{"formula": "monoclinic HfO2", "sg": "P21/c", "case": "Ba on Hf's site next to S on O's site, charge +1, spin 1/2, on the O site with 3 Hf at a mean 2.08 Å, about C1 symmetry, nucleus: Hf with 7 O at 2.09 to 2.27 Å and 1 S at 2.54 Å, 2.54 Å from the atom with the most spin", "xc": "PBEsol on HSE06 geometries", "remark": "this charge is never the stable one; the isotropic part lacks core polarization", "isotropic hyperfine coupling constant of ¹⁷⁷Hf [MHz]": -5.29, "¹⁷⁷Hf anisotropic hyperfine parameter b (A∥ = a + 2b) [MHz]": 0.30}
{"formula": "ordered Hf0.5Zr0.5O2", "sg": "Pc, No. 7", "case": "Y incorporated on the Hf sublattice, polar orthorhombic phase, Hf and Zr in alternate (001) planes, charge 0, spin 1/2, about C1 symmetry, nucleus: Hf with 7 O at 2.09 to 2.21 Å, 2.13 Å from the atom with the most spin", "xc": "r²SCAN on HSE06 geometries", "remark": "a lower, rearranged state exists; the defect's images may have set the spin's place; the isotropic part lacks core polarization", "isotropic hyperfine coupling constant of ¹⁷⁷Hf [MHz]": -17.1, "¹⁷⁷Hf anisotropic hyperfine parameter b (A∥ = a + 2b) [MHz]": -0.52}
{"formula": "alpha-Al2O3", "sg": "R-3c", "case": "Ca on Al's site next to Hf on Al's site, charge +1, spin 1/2, about C1 symmetry, nucleus: Hf with 6 O at 2.00 to 2.07 Å, part of the defect, 5.35 Å from the atom with the most spin", "xc": "DD-PBE0 on HSE06 geometries", "remark": "the isotropic part lacks core polarization", "isotropic hyperfine coupling constant of ¹⁷⁷Hf [MHz]": -0.12, "¹⁷⁷Hf anisotropic hyperfine parameter b (A∥ = a + 2b) [MHz]": 0.03}
{"formula": "hafnium silicate", "sg": "I41/amd, No. 141", "case": "P incorporated on the Si sublattice neighboring Y incorporated on the Hf sublattice, charge -1, spin 1/2, about C1 symmetry, nucleus: Hf with 8 O at 2.08 to 2.28 Å, 3.45 Å from the atom with the most spin", "xc": "HSE06", "remark": "this charge is never the stable one; the isotropic part lacks core polarization", "isotropic hyperfine coupling constant of ¹⁷⁷Hf [MHz]": -7.05, "¹⁷⁷Hf anisotropic hyperfine parameter b (A∥ = a + 2b) [MHz]": 0.27}
{"formula": "β-silicon nitride", "case": "Hf incorporated on the Si sublattice neighboring O at an interstitial site, charge -1, spin 1/2, about C1 symmetry, nucleus: Hf with 4 N at 1.99 to 2.08 Å and 1 O at 2.04 Å, part of the defect, 2.04 Å from the atom with the most spin", "xc": "r²SCAN on HSE06 geometries", "remark": "this charge is never the stable one; the isotropic part lacks core polarization", "isotropic hyperfine coupling constant of ¹⁷⁷Hf [MHz]": -27.5, "¹⁷⁷Hf anisotropic hyperfine parameter b (A∥ = a + 2b) [MHz]": 1.65}
{"formula": "alpha-quartz silica", "sg": "P3221, No. 154", "case": "Hf incorporated on the Si sublattice neighboring Sn incorporated on the Si sublattice, charge -1, spin 1/2, about C1 symmetry, nucleus: Hf with 4 O at 1.87 to 1.94 Å, part of the defect, 3.49 Å from the atom with the most spin", "xc": "PBEsol on HSE06 geometries", "remark": "a lower, rearranged state exists; the isotropic part lacks core polarization", "isotropic hyperfine coupling constant of ¹⁷⁷Hf [MHz]": 10.3, "¹⁷⁷Hf anisotropic hyperfine parameter b (A∥ = a + 2b) [MHz]": 0.32}
{"formula": "aluminum nitride", "case": "Hf incorporated on the Al sublattice, charge -1, spin 1, about Cs symmetry, nucleus: Hf with 5 N at 2.06 to 2.80 Å, part of the defect and with the most spin", "xc": "HSE06", "remark": "hardly checked against measurements for such a metal; the ground state is unsure; the orbital term is left out, and may be large; the isotropic part lacks core polarization", "isotropic hyperfine coupling constant of ¹⁷⁷Hf [MHz]": 82.5, "¹⁷⁷Hf anisotropic hyperfine parameter b (A∥ = a + 2b) [MHz]": 13.1}